Simulation summary

| compound | case | functional | remark | D(0 K) [eV] |
|---|---|---|---|---|
| the gas-phase dissociation RuH(PF3)4⁻ → Ru(PF3)4⁻ + H | - | ωB97M-V//ωB97X-D3(BJ) | not checked against measurements | 3.33 |
| gas-phase dissociation BH2Et⁺ → BH2 + C2H5⁺ | - | ωB97M-V//ωB97X-D3(BJ) | not checked against measurements | 2.27 |
| reaction Zn(OH)⁺(g) → Zn⁺(g) + OH(g) | - | ωB97M-V//ωB97X-D3(BJ) | not checked against measurements | 2.53 |
| bond cleavage in gaseous GaH2Br⁻ yielding GaH2⁻ and a neutral Br atom | - | ωB97M-V//ωB97X-D3(BJ) | not checked against measurements | 3.50 |
| gas-phase dissociation Mo(CO)3(CNMe)⁻ → Mo(CO)2(CNMe)⁻ + CO | CNMe: methyl isocyanide | ωB97M-V//ωB97X-D3(BJ) | not checked against measurements | 2.00 |
| loss of neutral OH from GeH(OH)3⁻ to form GeH(OH)2⁻ in the gas phase | - | ωB97M-V//ωB97X-D3(BJ) | not checked against measurements; the ion is at best metastable | 2.23 |
| loss of I⁺ from gas-phase CF2ClI⁺ leaving neutral CF2Cl | - | ωB97M-V//ωB97X-D3(BJ) | not checked against measurements | 2.34 |
| the gas-phase dissociation Sn(OH)⁻ → Sn⁻ + OH | - | ωB97M-V//ωB97X-D3(BJ) | not checked against measurements | 3.39 |
| N2 loss from the weakly bound gas-phase complex Ru(CO)4(N2)⁻ to give Ru(CO)4⁻ | - | ωB97M-V//ωB97X-D3(BJ) | not checked against measurements | 0.09 |
| loss of H⁺ from gas-phase H2Se⁺ leaving neutral SeH | - | ωB97M-V//ωB97X-D3(BJ) | not checked against measurements | 6.97 |
| bond cleavage in gaseous TeO2Br2⁻ yielding TeO2Br⁻ and a neutral Br atom | - | ωB97M-V//ωB97X-D3(BJ) | not checked against measurements | 0.92 |
| gas-phase dissociation AlMe(OtBu)⁺ → AlMe⁺ + OtBu | - | ωB97M-V//ωB97X-D3(BJ) | not checked against measurements | 4.96 |